| compound | case | theory | remark | ΔG°(25 °C) [kJ mol⁻¹] |
|---|---|---|---|---|
| aqueous conversion of [Fe(C2H8NO)2(OH)2(H2O)2]³⁺ (octahedral, sextet, ligand bound by 2 alcohol OH, protonated at amine N ×2 and coordinated alcohol O ×2) to [Fe(C2H7NO)2(H2O)3]³⁺ (octahedral, sextet, ligand bound by 1 alcohol O, 1 alcohol OH and 1 amine N, protonated at amine N and coordinated alcohol O) | balanced by liquid water; ligand, in any protonation state: ethanolamine | ωB97M-V/SMD//B3LYP-D4 with no outer waters | not checked against measurements | -0.2 |
| aqueous conversion of [BiCl2(H2O)6]⁺ (dodecahedral, singlet) to [BiCl2(H2O)3]⁺ (square pyramidal, singlet) | balanced by liquid water | LC-ωPBE-D3(BJ)/SMD//B3LYP-D4 with no outer waters | not checked against measurements | -14.3 |
| aqueous conversion of [Ga(C4H4O4)(H2O)5]⁺ (octahedral, singlet, ligand bound by 1 carboxyl O) to [Ga(C4H5O4)(OH)(H2O)3]⁺ (octahedral, singlet, ligand bound by 2 carboxyl O, protonated at carboxyl O) | balanced by liquid water; ligand, in any protonation state: succinate | r2SCAN-D4/SMD//B3LYP-D4 with no outer waters | not checked against measurements | 0.3 |
| aqueous conversion of [Ba(H3SiO4)(H2O)7]⁺ (dodecahedral, singlet, ligand bound by 1 OH, protonated at O ×2 and coordinated O) to [Ba(H3SiO4)(H2O)8]⁺ (capped square antiprismatic, singlet, ligand bound by 1 OH, protonated at O ×2 and coordinated O) | balanced by liquid water; ligand, in any protonation state: silicate | LC-ωPBE-D3(BJ)/SMD//B3LYP-D4 with no outer waters | not checked against measurements | 9.9 |
| aqueous conversion of [Zn(C2H7NO)(OH)(H2O)]⁺ (distorted tetrahedral, singlet, ligand bound by 1 alcohol OH and 1 amine N, protonated at coordinated alcohol O) to [Zn(C2H7NO)(OH)(H2O)2]⁺ (tetrahedral, singlet, ligand bound by 1 amine N, protonated at alcohol O) | balanced by liquid water; ligand, in any protonation state: ethanolamine | LC-ωPBE-D3(BJ)/SMD//B3LYP-D4 with no outer waters | not checked against measurements | 15.0 |
| aqueous conversion of [Co(NH2OH)2(H2O)4]²⁺ (octahedral, quartet, ligand bound by 1 O on N and 1 amine N, protonated at O on N and amine N) to [Co(NH2OH)2(H2O)3]²⁺ (trigonal bipyramidal, quartet, ligand bound by 2 O on N, protonated at amine N ×2) | balanced by liquid water; ligand, in any protonation state: hydroxylamine | r2SCAN-D4/SMD//B3LYP-D4 with no outer waters | not checked against measurements | 16.0 |
| aqueous conversion of [Fe(C2H3O2)2(H2O)4]⁺ (octahedral, sextet, ligand bound by 2 carboxyl O) to [Fe(C2H3O2)2(H2O)3]⁺ (pentagonal bipyramidal, sextet, ligand bound by 4 carboxyl O) | balanced by liquid water; ligand, in any protonation state: acetate | ωB97M-V/SMD//B3LYP-D4 with 12 explicit outer waters and a learned potential's vibrations | not checked against measurements; unsure by about 10 kJ/mol | 4.0 |
| aqueous conversion of [Co(C2H3O2)2(H2O)4] (octahedral, quartet, ligand bound by 2 carboxyl O) to [Co(C2H3O2)2(H2O)3] (octahedral, quartet, ligand bound by 3 carboxyl O) | balanced by liquid water; ligand, in any protonation state: acetate | r2SCAN-D4/SMD//B3LYP-D4 with no outer waters | not checked against measurements | -3.7 |
| aqueous conversion of [Ni(C6H5O3)(H2O)4]⁺ (octahedral, triplet, ligand bound by 1 carbonyl O and 1 phenolic O) to [Ni(C6H5O3)(H2O)5]⁺ (octahedral, triplet, ligand bound by 1 carbonyl O) | balanced by liquid water; ligand, in any protonation state: maltolate | ωB97M-V/SMD//B3LYP-D4 with no outer waters | not checked against measurements | 35.2 |
| aqueous conversion of [Pb(C2H3N3)(H2O)5]²⁺ (distorted pentagonal pyramidal, singlet, ligand bound by 1 ring N, protonated at ring N) to [Pb(C2H3N3)(H2O)4]²⁺ (square pyramidal, singlet, ligand bound by 1 ring N, protonated at ring N) | balanced by liquid water; ligand, in any protonation state: 1,2,4-triazole | ωB97M-V/SMD//B3LYP-D4 with no outer waters | not checked against measurements | -5.9 |
| aqueous conversion of [Ti(C6H5O)(OH)3(H2O)] (distorted trigonal bipyramidal, singlet, ligand bound by 1 phenolic O) to [Ti(C6H5O)(OH)3] (tetrahedral, singlet, ligand bound by 1 phenolic O) | balanced by liquid water; ligand, in any protonation state: phenolate | LC-ωPBE-D3(BJ)/SMD//B3LYP-D4 with no outer waters | not checked against measurements | -10.1 |
| aqueous conversion of [PbCl(H2O)3]⁺ (distorted seesaw, singlet) to [PbCl(H2O)4]⁺ (square pyramidal, singlet) | balanced by liquid water | ωB97M-V/SMD//B3LYP-D4 with no outer waters | not checked against measurements | 6.5 |
| the aqueous conversion of [Y(HO2)2(H2O)5]⁺ (capped square antiprismatic, singlet, ligand bound by 2 O and 2 OH, protonated at coordinated O ×2) to [Y(HO2)2(H2O)6]⁺ (capped square antiprismatic, singlet, ligand bound by 2 O and 1 OH, protonated at O and coordinated O) | balanced by liquid water; ligand, in any protonation state: peroxide | ωB97M-V/SMD//B3LYP-D4 with 12 explicit outer waters and a learned potential's vibrations | not checked against measurements; unsure by about 10 kJ/mol | 17.0 |
| aqueous conversion of [ZnCl(OH)(H2O)2] (distorted tetrahedral, singlet) to [ZnCl(OH)(H2O)] (trigonal planar, singlet) | balanced by liquid water | ωB97M-V/SMD//B3LYP-D4 with no outer waters | not checked against measurements | 24.1 |
| aqueous conversion of [Cu(C2H4N4)(OH)(H2O)3]⁺ (square pyramidal, doublet, ligand bound by 1 ring N, protonated at ring N) to [Cu(C2H3N4)(H2O)4]⁺ (square pyramidal, doublet, ligand bound by 1 ring N) | balanced by liquid water; ligand, in any protonation state: 3-amino-1,2,4-triazole | PBE0-D3(BJ)/SMD//B3LYP-D4 with no outer waters | not checked against measurements | 8.0 |
| aqueous conversion of [TiO(C2H4NO2)(OH)2(H2O)]⁻ (octahedral, singlet, ligand bound by 1 amine N and 1 carboxyl O) to [Ti(C2H4NO2)(OH)4]⁻ (octahedral, singlet, ligand bound by 1 amine N and 1 carboxyl O) | balanced by liquid water; ligand, in any protonation state: glycinate | ωB97M-V/SMD//B3LYP-D4 with 12 explicit outer waters and a learned potential's vibrations | not checked against measurements; unsure by about 10 kJ/mol | 11.0 |
| aqueous conversion of [Ba(NO3)(H2O)8]⁺ (distorted capped square antiprismatic, singlet, ligand bound by 1 O) to [Ba(NO3)(H2O)6]⁺ (dodecahedral, singlet, ligand bound by 2 O) | balanced by liquid water; ligand, in any protonation state: nitrate | r2SCAN-D4/SMD//B3LYP-D4 with no outer waters | not checked against measurements | -10.0 |
| aqueous conversion of [TiO(C2H3O2)2(H2O)2] (pentagonal bipyramidal, singlet, ligand bound by 4 carboxyl O) to [Ti(C2H3O2)(C2H4O2)(OH)3] (octahedral, singlet, ligand bound by 3 carboxyl O, protonated at carboxyl O) | balanced by liquid water; ligand, in any protonation state: acetate | ωB97M-V/SMD//B3LYP-D4 with 12 explicit outer waters and a learned potential's vibrations | not checked against measurements; unsure by about 10 kJ/mol | 24.0 |
| aqueous conversion of [Cu(NCS)(H2O)3] (distorted tetrahedral, singlet, ligand bound by 1 N) to [Cu(NCS)(H2O)2] (T-shaped, singlet, ligand bound by 1 N) | balanced by liquid water; ligand, in any protonation state: thiocyanate | r2SCAN-D4/SMD//B3LYP-D4 with no outer waters | not checked against measurements | -7.1 |
| the aqueous conversion of [TiOCl3(H2O)2]⁻ (distorted octahedral, singlet) to [TiOCl3(H2O)]⁻ (square pyramidal, singlet) | balanced by liquid water | LC-ωPBE-D3(BJ)/SMD//B3LYP-D4 with no outer waters | not checked against measurements | -5.7 |
| aqueous conversion of [Pb(C6H4O2)(H2O)2] (seesaw, singlet, ligand bound by 2 phenolic O) to [Pb(C6H4O2)(H2O)3] (square pyramidal, singlet, ligand bound by 2 phenolic O) | balanced by liquid water; ligand, in any protonation state: catecholate | ωB97M-V/SMD//B3LYP-D4 with 12 explicit outer waters and a learned potential's vibrations | not checked against measurements; unsure by about 10 kJ/mol | 8.0 |
| the aqueous conversion of [Fe(H2O)6]²⁺ (octahedral, quintet) to [Fe(H2O)5]²⁺ (trigonal bipyramidal, quintet) | balanced by liquid water | LC-ωPBE-D3(BJ)/SMD//B3LYP-D4 with no outer waters | not checked against measurements | 14.2 |
| formation of trigonal-bipyramidal [In(OH)<sub>2</sub>(H<sub>2</sub>O)<sub>3</sub>]⁺(aq) from octahedral [In(OH)<sub>2</sub>(H<sub>2</sub>O)<sub>4</sub>]⁺(aq) (both singlets) | balanced by liquid water | PBE0-D3(BJ)/SMD//B3LYP-D4 with no outer waters | not checked against measurements | 8.1 |
| aqueous conversion of [Sn(NO3)(H2O)3]⁺ (roughly square pyramidal, singlet, ligand bound by 2 O) to [Sn(NO3)(H2O)4]⁺ (square pyramidal, singlet, ligand bound by 1 O) | balanced by liquid water; ligand, in any protonation state: nitrate | PBE0-D3(BJ)/SMD//B3LYP-D4 with no outer waters | not checked against measurements | 15.9 |